monoclinic hafnium oxide, N–Nb defect pair (N_{O}–Nb_{Hf}), charge -1, spin 1/2, on the O site with 4 Hf at a mean 2.20 Å, about C1 symmetry, nucleus: O with 2 Hf at 2.01 to 2.14 Å and 1 Nb at 2.05 Å, 2.05 Å from the atom with the most spin; HSE (remark: the sign means little, as η is near 1); ¹⁷O NQCC -1.64 MHz; EFG asymmetry parameter η 0.96